sapphire (Al2O3), complex of Zr replacing Al and Ge replacing Al, minimum-energy configuration at every charge state by DD-r2SCAN (remark: not checked against measurements) => relaxation volume of the defect with charge -2, electron chemical potential at the VBM 28.2 Å³, relaxation volume ΔV_rel of the -2 charge state, Fermi energy at the conduction band edge 12.1 Å³, dE_f/dε_∥ ((001) biaxial strain, tension positive, charge state -2, E_F = E_VBM) -1234 meV/%, ∂E_form/∂ε for [100] uniaxial loading with free lateral relaxation, tensile strain positive, charge -2, Fermi energy at the VBM -435 meV/%
germanium dangling bond with three silicon neighbors near the interface between SiO2 and relaxed Si0.75Ge0.25(001), 0.5 Å into the Si0.75Ge0.25 from interface 2, total charge 0, reaction: Ge• + H2O → Ge-OH + H by HSE06 + transition-state theory with a kT/h prefactor (remark: one path at one site in one model; the released atom ends up bonded, not free; an end point may not be fully relaxed; not checked against measurements) => log10 of the backward rate constant in s⁻¹, including ZPE correction, at 125 °C 5.2, log10 of the backward rate constant in s⁻¹, including ZPE correction, at 400 °C 8.6
non-crystalline SiCN hydrogenated to 21 at.% H (cell formula Si46N32C26H28), reaction Si-N + HCl → Si-Cl + H-N of one molecule with one Si-N bond, at one 1.73 Å bond picked as typical, with the attacked Si bonded to 2 N and 2 C, and the leaving N to 3 Si at angles of 121° and 122° to the bond, in the product by r2SCAN+rVV10 (remark: the glass is a bond-switching model; the attacked bond doesn't fully break) => distance of the departing nitrogen atom from the attacked silicon atom 1.85 angstrom, Si···Cl separation of the attacked centre and the guest molecule's Cl 2.69 angstrom, r(Cl_mol···H_transferred) 2.64 angstrom, distance between the leaving-group nitrogen and the transferring hydrogen 1.04 angstrom
O1 Zn1, Re replacing Zn, total magnetic moment 2 μB for q = +3 and 3 μB for q = +2 by HSE06 hybrid DFT (remark: such energies were too low in their lab check) => vertical photoionization energy for electron emission from charge state +2 1.88 eV, vertical photoluminescence energy for hole capture at charge +2 0.66 eV
polar orthorhombic (Pca21) HfO2 with Lu on 6.25% of the cation sites and compensating vacancies on 1.56% of the O sites, 0% biaxially strained (111) film, disorder represented by a single Hf30Lu2O63 SQS, concerted polarization flip, polar and spacer layers exchanging roles by DFT-LDA (remark: not checked against measurements) => polarization switching barrier 61.0 meV per formula unit, relative energy of the reversed state (initial state = 0, dopants not redistributed) 15.1 meV per formula unit, P_sp (half the switching charge along c) 52.2 μC/cm2
In2O3 (Ia-3) with I on 4.17% of the O sites (1.9×10²¹ cm⁻³), periodic array of neutral dopants, at the undoped r2SCAN lattice, no spin-orbit coupling by HSE06 on r2SCAN geometries (remark: this method missed its lab check) => E_F relative to the VB edge 4.291 eV, shift of the absorption edge to higher energy 1.730 eV, electron Drude effective mass 0.438 m0, ω_p (unscreened) 2.45 eV
gaseous TeHF, name: fluorohydridotellurium by binary-encounter-Bethe (BEB) theory on G0W0 levels//ωB97X-D3(BJ) (remark: this method missed its lab check) => maximum total electron-impact ionization cross section 6.41 Å²
orthorhombic ordered Mg0.5Zn0.5O (Pmc21), H interstitial, ordered alloy, at the chemical-potential limit that minimizes the defect formation energy, μ_H = -0.71 eV referenced to the element by r2SCAN with HSE06 band edges (remark: a lower state may be missing; not checked against measurements) => defect formation energy of the +1 charge state for E_F at the valence band edge -1.37 eV, defect formation energy of the -1 charge state for E_F at the valence band edge 6.01 eV, defect formation energy E^f for a mid-gap Fermi level 0.56 eV
MoO3/Mo(111), simulation cell of 1.2 nm² in the surface plane by RPBE//rev-vdW-DF2 (remark: not checked against measurements) => average adsorption energy per adsorbate at a coverage of 0.8 nm⁻² (negative if bound) -6.56 eV, average adsorption energy per adsorbate at a coverage of 1.7 nm⁻² (negative if bound) -6.30 eV, average adsorption energy per adsorbate at a coverage of 2.5 nm⁻² (negative if bound) -5.94 eV, average adsorption energy per adsorbate at a coverage of 3.3 nm⁻² (negative if bound) -5.55 eV, average adsorption energy per adsorbate at a coverage of 4.2 nm⁻² (negative if bound) -5.03 eV
Ga1 N1, complex of Cd replacing Ga and Cd replacing Ga, charge +1, spin 3/2, about C1 symmetry, nucleus: Ga with 4 N at 1.90 to 1.96 Å, 4.09 Å from the atom with the most spin by HSE06 hybrid DFT (remark: the isotropic part lacks core polarization) => ⁶⁹Ga A-tensor eigenvalue of least magnitude -31.4 MHz, ⁶⁹Ga principal hyperfine coupling constant (second largest in magnitude) -34.0 MHz, largest-magnitude principal value of the ⁶⁹Ga hyperfine tensor -34.5 MHz
reaction 4/15 Ti5Si3(s) + TiF4(g) → 1/5 Ti5Si4(s) + 4/3 TiF3(s) by RPBE//rev-vdW-DF2 (remark: this method missed its lab check, putting depositions too far uphill) => reaction energy (electronic) -0.63 eV, ΔG_rxn (200 °C, each gas at 1 bar) 0.33 eV, ΔG_rxn (300 °C, each gas at 1 bar) 0.52 eV, ΔG_rxn (400 °C, each gas at 1 bar) 0.71 eV
bare monoclinic HfO2(001), ordered monolayer of the carboxylic acid C13H10O2 (R-COOH → RCOO* + H*, R = biphenyl-4-yl, H* on a surface anion), 2.53 molecules per nm², 2 per cell by rev-vdW-DF2 (remark: includes a rearrangement of the surface) => average number of bonds formed with the substrate 2 per molecule, average O(molecule)–Hf(surface) bond distance 2.17 angstrom
clean rutile TiO2(110), C atom (in C2H5; bonded to 2 H and C, and to Ti of the surface) of the adsorbed product of the step ZnEt2 → ZnEt* + Et*, surface coverage 0.87 nm⁻² by HSE06 ΔSCF on r2SCAN+rVV10 geometries (remark: its lab check passed, but had no case like this; the product may have lower forms) => C 1s core ionization energy (relative to the vacuum level of the surface with no adsorbate, calibrated using one experimental peak) 288.85 eV
metal-insulator-metal stack of monoclinic (010) HfO2 with (001) TiN electrodes, O atom (bonded to 2 Hf at 2.00 to 2.09 Å and 1 Ti at 2.02 Å; 2.7 Å from the defect's centre; 2.0 Å into the monoclinic HfO2(010) from the electrode's outer plane) at an O vacancy (2.2 Å into the monoclinic HfO2(010) from the electrode's outer plane) in a stack by r2SCAN ΔSCF (remark: atoms' shifts narrowly missed their lab check; one small model of the interface; the stack has a lower, rebuilt form) => O 1s binding energy shift with respect to the same atom without the defect -0.04 eV
non-crystalline In-Ga oxide of metal composition In:Ga = 1:5, Ga atom (bonded to 5 O; 3.43 Å from the defect) at an O vacancy holding one H (charge +1; as H on metal; the missing O was bonded to 3 Ga; nearest metals Ga at 1.7 Å, Ga at 2.1 Å, Ga at 2.2 Å, Ga at 3.4 Å and Ga at 3.6 Å) by r2SCAN meta-GGA (remark: not checked against measurements; a learned potential made the glass; the structure isn't a minimum in HSE06; without the cell's charged background, about 0.2 eV higher per unit of positive charge; with the core hole its sign may differ) => initial-state Ga 1s core-level binding energy shift relative to the Ga average in the defect-free film 0.18 eV, initial-state Ga 1s core-level binding energy shift relative to the same atom in the defect-free structure 0.06 eV
amorphous In-Ga-Zn-O (In:Ga:Zn = 1:4:1), O atom (of a hydroxyl; neighbours Ga at 1.85 Å (which has 4 O), Ga at 1.87 Å (5 O); H at 1.062 Å; 1.06 Å from the defect) at interstitial H (charge -1; as a hydroxyl; nearest metals Ga at 2.3 Å, Ga at 2.5 Å, Ga at 2.5 Å, Ga at 2.9 Å and In at 3.3 Å) by HSE06 ΔSCF on r2SCAN geometries (remark: a learned potential made the glass; metals trap two of the electrons, and in HSE06 such forms are almost never as stable as charge +1; includes a lasting rearrangement of the glass; without the cell's charged background, about 0.2 eV higher per unit of positive charge) => oxygen 1s core-level binding energy minus its mean value in the film without defects 1.08 eV
bare CoSi2(111), ending in a Si-Co-Si trilayer, Cl atom (bonded to Si and Co of the surface) of reacted TaCl5 (split into Cl3Ta (on Co and Si), Cl (on Si) and Cl (on Co and Si)), coverage 0.91 per nm² by RPBE ΔSCF on r2SCAN+rVV10 geometries (remark: not checked against measurements; other products may be lower) => ΔE_B(Cl 2p3/2) + Φ(adsorbate-free surface), relative to the average over 5 Cl bonded to Ta in gaseous TaCl5 -2.05 eV
α-cristobalite SiO2 (101) with silanol number α_OH = 4.9 nm⁻² (single silanols), C atom (in C4H10O2Sb; bonded to 2 H, O and C; C-O 1.43 Å, C-C 1.51 Å) of the adsorbed product of the step O-H* + Sb(OEt)3 → O-Sb(OEt)2* + EtOH, surface coverage 0.61 nm⁻² by HSE06 ΔSCF on r2SCAN+rVV10 geometries (remark: not checked against measurements; the product may have lower forms; less sure, as electrons probably drifted into a level that the hole pulls down) => core-level C 1s binding-energy shift (relative to C bonded to 2 H, O and C in gaseous Sb(OEt)3) -0.31 eV
AlH3(N(CH3)3) adsorbed on Al-terminated Al3Ti(110) precovered with 6.4 I per nm², simulation cell of 1.4 nm² in the surface plane by rev-vdW-DF2 (remark: this method missed its lab check on clean surfaces; an adsorbed state may be short-lived; the layer has a lower arrangement that the search missed) => adsorption energy E_ads (negative = bound) -1.25 eV
amorphous In-Zn oxide (In:Zn = 2:1), In atom (neighbours O at 2.09, 2.16, 2.19, 2.23 and 2.32 Å; H at 1.87 Å; nearest metal In at 3.00 Å; 1.87 Å from the defect) at interstitial H (charge -1; as H on metal; nearest metals In at 1.9 Å, In at 1.9 Å, In at 2.5 Å, In at 3.1 Å and In at 3.4 Å) by r2SCAN meta-GGA (remark: such values missed their lab check, which had only other elements; a learned potential made the glass; the structure isn't a minimum in HSE06; usually not the lowest form at this charge; includes a lasting rearrangement of the glass) => QCC C_Q for In-115 -166 MHz, η (EFG) 0.75
SiH3 on Si(111) terminated by one H atom per surface Si atom, non-dissociative adsorption, θ = 0.87 nm⁻² by r2SCAN+rVV10 (remark: at best metastable, as a reacted form is lower in r2SCAN+rVV10) => nearest nonbonded approach of adsorbate Si to surface H 2.71 angstrom, largest change in Si-H bond length on adsorption 0.003 angstrom
hydrogenated amorphous silicon (a-Si:H) containing 10% hydrogen (H12Si108 supercell), reaction Si-H + HCl → Si-Cl + H2 of one molecule with one Si-H bond, at a 1.5 Å bond chosen as representative, where the Si under attack has one H neighbor at 1.50 Å and three Si at 2.33, 2.35 and 2.48 Å, and the leaving H is bound to 1 Si by r2SCAN+rVV10 (remark: a learned potential made the glass) => calculated E_g (Γ point, unreacted cell without the molecule) 1.17 eV, calculated HOMO–LUMO gap of the reactant-complex cell at Γ 1.18 eV, calculated E_g (Γ point, TS) 1.17 eV, calculated band gap E_g of the simulation cell (Γ point, product) 1.15 eV
the reaction Ru(PhEt)(chd)* → Ru(chd)* + PhEt* on Ru(10-15) precovered with 11.8 H per nm², 1.69 nm² cell, PhEt: ethylbenzene, chd: 1,3-cyclohexadiene by harmonic transition-state theory on r2SCAN+rVV10//rev-vdW-DF2 (remark: the same calculation in rev-vdW-DF2 missed its lab check on clean surfaces' barriers; an adsorbate's ring lies on the surface, and has nearly left its metal; the barrier may be too high, as the path starts above the reactants' lowest state; may be too fast, as any rise to the separated fragments isn't counted) => 200 °C forward rate constant, log10(k/s⁻¹) 7.0, 300 °C forward rate constant, log10(k/s⁻¹) 8.1, 400 °C forward rate constant, log10(k/s⁻¹) 8.8
•Si≡C_3 centre near the polar-face 4H-SiC/SiO2 interface, 0.8 Å into the 4H-SiC from interface 1, the Si face, (0001), of 4H-SiC against SiO2, total charge 0, reaction: Si• + H2S → Si-SH + H by r2SCAN meta-GGA (remark: one path at one site in one model; the end is hardly a minimum; more than one step, with one saddle converged; only H's modes are counted; not checked against measurements) => zero-point energy correction to the forward activation energy, with hydrogen -0.208 eV, ZPE(TS) − ZPE(initial state), D isotope -0.147 eV, ZPE(transition state) − ZPE(final state) for hydrogen -0.008 eV, change in reverse barrier height due to zero-point energy, D case -0.005 eV, ZPE(final state) − ZPE(initial state), H isotope -0.201 eV, difference in zero-point energy between products and reactants, with deuterium -0.142 eV
pristine GaAs(110), C atom (bonded to 3 F and C; C-F 1.33 to 1.36 Å, C-C 1.53 Å) of intact adsorbed hexafluoroacetylacetone (enol), surface coverage 0.74 nm⁻² by r2SCAN ΔSCF on r2SCAN+rVV10 geometries (remark: not checked against measurements) => initial-state part of the C 1s shift (relative to C bonded to 3 F and C in gaseous Hhfac, 1.34, 1.34, 1.34 and 1.52 Å from its heavy neighbours) -0.50 eV
Ir(111) with a (2×2) O adlayer at quarter-monolayer coverage in fcc hollows, band of the C-H stretch of CH bonded to two C and Ru (the higher in wavenumber of 2 such; 8 modes per cell) at the reacting site after the step RuCp2 → C10H9Ru* + H* (RuCp2 dissociates at a C-H bond of a ring), lateral cell size 1.0 nm² by DFT (PBEsol) (remark: such values missed their lab check in r2SCAN+rVV10; the product may have lower forms) => harmonic freq. (intensity-weighted avg.) 3148 cm^-1
the gas-phase protolysis MoHCp(CO)3 + CH3OH → MoH(CH3O)(CO)3 + CpH by transition-state theory with Eckart tunneling on ωB97M-V//ωB97X-D3(BJ) (ωB97X-V for some structures) (remark: this method missed its lab check on rates) => common logarithm of the high-pressure limiting rate coefficient in cm³ molecule⁻¹ s⁻¹ at 100 °C -36.7, common logarithm of the high-pressure limiting rate coefficient in cm³ molecule⁻¹ s⁻¹ at 200 °C -31.9, common logarithm of the high-pressure limiting rate coefficient in cm³ molecule⁻¹ s⁻¹ at 300 °C -28.8, common logarithm of the high-pressure limiting rate coefficient in cm³ molecule⁻¹ s⁻¹ at 400 °C -26.5
amorphous In-Ga-Zn-O (In:Ga:Zn = 2:3:1), Zn atom (neighbours O at 1.92, 1.99, 2.05 and 2.45 Å; H at 1.72 Å; nearest metal Ga at 2.99 Å; 1.72 Å from the defect) at an O vacancy holding one H (charge 0; as H on metal; the missing O was bonded to 2 In, 1 Ga and 1 Zn; nearest metals In at 2.0 Å, Zn at 2.2 Å, Ga at 2.4 Å, In at 2.9 Å and Ga at 3.5 Å) by r2SCAN meta-GGA (remark: a learned potential made the glass; it may ionize in a larger cell; this form is never the stable one in HSE06) => site-projected s spin magnetisation (PAW sphere) 0.003 electrons, p-orbital spin population in the atom's PAW sphere 0.005 electrons, d-orbital spin population in the atom's PAW sphere 0.006 electrons
Si–Si bond cleavage in the silicon cluster model SiH2(OH)-SiH3 by HF2⁻ in the presence of NH4⁺ in aqueous solution, 3 extra explicit H2O, [preassociated etchant] = 1 M, associative alternative to the lowest-energy path found by PBE0-D3(BJ)/SMD//B3LYP-D4 (remark: this method missed its lab check) => effective activation Gibbs energy at 25 °C (maximum rise above the lowest preceding minimum, reactants included) 83.4 kJ/mol
HCOOH* dissociation to HCO* + OH* on Rh(211) with 1.7 acac/nm² preadsorbed, 1.78 nm² cell, acac: acetylacetonate by r2SCAN+rVV10//rev-vdW-DF2 (remark: the same calculation in rev-vdW-DF2 missed its lab check on clean surfaces' barriers; the slab's lower magnetic state isn't used) => energy barrier for the surface reaction from the adsorbed initial state 0.47 eV, reverse reaction barrier with respect to separately adsorbed products 1.17 eV
BAs (space group F-43m) doped with C to 1.1×10²¹ cm⁻³ (3.12% substitution of As), neutral dopants in a periodic supercell, undoped r2SCAN lattice parameters, without SOC by HSE06 on r2SCAN geometries (remark: this method missed its lab check) => Drude effective mass for an equal density of holes in the rigid bands of the undoped host 0.352 m0, rigid-band unscreened plasma energy of the pristine host at equal hole density 2.11 eV
gas-phase ligand exchange Nb((CH3)3CN)(N(CH3)2)3 + SiH(CH3)3 → NbH((CH3)3CN)(N(CH3)2)2 + Si(CH3)3(N(CH3)2) by ωB97X-D3(BJ) => Δ_rS(298 K, 1 bar) 33.8 J/(mol K), reaction zero-point energy change ΔE_ZPE -2.4 kJ/mol